{"compound": "(112̄0) α-zirconium surface", "system": "6.5-Å-thick slab", "experiment": "Zr (P63/mmc): work function = 3.93 eV (photoelectric)", "method": "GGA-PBEsol", "work function Φ [eV]": 2.49}
{"compound": "gray As", "space_group": "R-3m", "system": "sheet, 1 layer", "experiment": "bulk As (orthorhombic, Cmce): band gap = 0.3 eV (approximate, electrical gap, conductivity vs temperature)", "method": "HSE", "calculated minimum direct energy gap [eV]": 2.827}
{"compound": "tetragonal NbW₂CrP₂", "space_group": "P4mm", "system": "Ti substituting for Nb, 1 in every 4 substituted", "method": "r²SCAN", "remark": "doubtful: it includes the strain energy of another functional's geometry", "substitutional energy [eV]": -0.48}
{"compound": "(010) monoclinic Cu₂InAlO₄ surface", "space_group": "C2/m", "system": "7.6-Å-thick slab", "method": "GGA-PBE", "calculated energy band gap [eV]": 0.31}
{"compound": "(100) ferroelectric orthorhombic hafnium oxide surface", "system": "10.4-Å-thick slab", "experiment": "HfO2 (phase not stated): band gap = 6.0 eV (gate oxide)", "method": "rVV10", "calculated energy band gap [eV]": 4.02}
{"compound": "(112̄0) hexagonal InCu₂Sb surface", "space_group": "P6̄m2", "system": "12.6-Å-thick slab", "method": "r2SCAN+rVV10", "average DOS within approximately ±0.2 eV of the Fermi level [states/eV per atom]": 0.343}
{"compound": "(112̄0) wurtzite cadmium telluride surface", "system": "11.5-Å-thick slab", "experiment": "CdTe (zinc blende, F-43m): electron affinity = 4.3 eV", "method": "HSE06@PBE", "conduction band minimum below the vacuum level [eV]": 3.57}
{"compound": "tetragonal K₄Mg₄SbAs₃", "space_group": "I4mm", "method": "GGA-PBEsol", "V/N [Å3/atom]": 27.7}
{"compound": "cubic VNiSi", "space_group": "F4̄3m", "method": "GGA-PBE", "magnetic moment per atom [μB/atom]": 0.31}
{"compound": "orthorhombic ZrPtSi", "space_group": "Pnma", "method": "r2SCAN+rVV10", "calculated occupied-unoccupied gap [eV]": 0.000}
{"compound": "monoclinic HfTaSe₂Te₂", "space_group": "Pm", "system": "free-standing 2D crystal, layer count 2", "method": "GGA-PBE", "average DOS within approximately ±0.2 eV of the Fermi level [states/eV per atom]": 0.490}
{"compound": "Pb4HfZrSn2O12", "space_group": "Amm2", "method": "MACE-MPA-0+D3(BJ) (machine-learned potential)", "heat of formation [eV atom⁻¹]": -2.17}